We ran GGA-PBE on TiNb$_{2}$MoCo$_{8}$ (#115) and found that its E$_{form}$ is -0.15 eV/atom.
When PbMgSe$_{2}$ (#156) is calculated with GGA-PBE (remark: doubtful: it includes the strain energy of another functional's geometry), the E$_{form}$ is -0.78 eV/atom.
When PbMgS2 (P3m1) is calculated with r²SCAN, the E$_{form}$ is -1.01 eV/atom.
When SnHgSeTe (#160) is calculated with PET-OMAD-S (machine-learned potential) (remark: doubtful: it includes the strain energy of another functional's geometry), the E$_{form}$ is -0.20 eV/atom.
We ran r²SCAN on HfZrSn$_{2}$S$_{8}$ (#12) and found that its E$_{form}$ is -1.09 eV/atom.
We ran TPSS on CoIr3Ni2Si3 (P3m1) (remark: doubtful: it includes the strain energy of another functional's geometry) and found that its E$_{form}$ is -0.18 eV/atom.
We ran r²SCAN on HgSnSTe (P4/mmm) and found that its E$_{form}$ is -0.12 eV/atom.
When Co2Ti4Ge5 (Ibam) is calculated with GGA-PBE, the E$_{form}$ is -0.49 eV/atom.
We ran GGA-PBEsol on Pb$_{8}$S$_{3}$Se$_{5}$ (#10) and found that its E$_{form}$ is -0.54 eV/atom.
When AuAlSSe (Pmn21) is calculated with GGA-PBEsol, the E$_{form}$ is -0.41 eV/atom.
Measurements on MgO (Fm-3m) find a formation enthalpy of -601.7 kJ/mol (298.15 K, coarse-grained). We ran rSCAN on MgO (Fm-3m) and found that its E$_{form}$ is -2.98 eV/atom.
We ran GGA-PBEsol on La$_{4}$Pt$_{3}$O$_{10}$ (#139) and found that its E$_{form}$ is -1.99 eV/atom.
When platinum diselenide (#205) is calculated with PBE+D3(BJ), the E$_{form}$ is -0.22 eV/atom.
Experiment gives Ti2O3 (R-3c) a formation enthalpy of -375.5 kcal/mol (Cr2O3 type, 298 K). We ran GGA-PBE on corundum-type Ti2O3 (R-3c) and found that its E$_{form}$ is -2.91 eV/atom.
We ran SCAN on Y3PbC (Pm-3m) (remark: doubtful: it includes the strain energy of another functional's geometry) and found that its E$_{form}$ is -0.81 eV/atom.
We ran GGA-PBEsol on potassium plumbite (#71) and found that its E$_{form}$ is -1.03 eV/atom.
When 6H-germanium carbide (initial space group P63mc) is calculated with PET-MAD-S 1.6 (machine-learned potential) (remark: doubtful: it includes the strain energy of another functional's geometry), the E$_{form}$ is 0.34 eV/atom.
We ran revPBE on HfWO$_{5}$ (#107) (remark: doubtful: it includes the strain energy of another functional's geometry) and found that its E$_{form}$ is -2.44 eV/atom.
When trigonal Cd4SSeTe2 (P3m1) is calculated with r²SCAN, the E$_{form}$ is -0.63 eV/atom.
When K$_{2}$SbNbO$_{6}$ (#123) is calculated with MACE-MPA-0 (machine-learned potential), the E$_{form}$ is -2.13 eV/atom.
When Co$_{2}$OS (#187) is calculated with BLYP, the E$_{form}$ is -0.40 eV/atom.
We ran rev-vdW-DF2 on InB$_{3}$N$_{2}$P$_{2}$ (#156) and found that its E$_{form}$ is 0.46 eV/atom.
We ran GGA-PBEsol on YSc$_{2}$Al$_{2}$N$_{5}$ (#160) (R3m configuration, 10% heteroatomic pairs) and found that its E$_{form}$ is -1.62 eV/atom.
We ran PET-OMat-S (machine-learned potential) on PbSi5C5Sn (Cm) and found that its E$_{form}$ is 0.49 eV/atom.